Calculated properties

Q: What does r2SCAN+rVV10 give for Bi(NMe2)3 adsorbed on hydroxylated α-Al2O3(0001), with 15.3 bridging OH per nm² (coverage 0.73 per nm², intact)?
A: The deformation energy of the substrate is 0.12 eV, the energy cost of distorting the adsorbate from its free geometry to its adsorbed geometry is 0.35 eV, the adsorbate-surface interaction energy relative to the deformed fragments is -1.68 eV and the non-local van der Waals contribution to the adsorption energy is -0.61 eV.

Task: estimate the RPBE result for TaN (tantalum mononitride) (P-6m2, No. 187) (WC-type structure, under a constant hydrostatic pressure of 8 GPa).
Answer: unit-cell edge length a 2.939 Å and lattice parameter c 2.893 Å

Task: estimate the GGA-PBEsol result for the tetragonal polymorph of ZrO2 (P42/nmc) with 3.12% of its cation sites taken by In and 3.12% by Ta (stress-free, one quasi-random Zr30InTaO64 cell) (remark: the same calculation in r2SCAN+rVV10 missed its lab check).
Answer: total energy relative to the ferroelectric orthorhombic phase (Pca21) 28.8 meV per formula unit

Task: estimate the LAK on r2SCAN geometries result for an O atom (bonded to 2 Ga and 1 Zn; 3.69 Å from the defect) at interstitial H (charge +1; as a hydroxyl; nearest metals Ga at 2.3 Å, Zn at 2.3 Å, Ga at 2.4 Å, Ga at 2.6 Å and Zn at 2.8 Å) in non-crystalline Ga-Zn oxide of metal composition Ga:Zn = 1:1 (remark: such values missed their lab check; a learned potential made the glass).
Answer: C_Q(¹⁷O) 4.81 MHz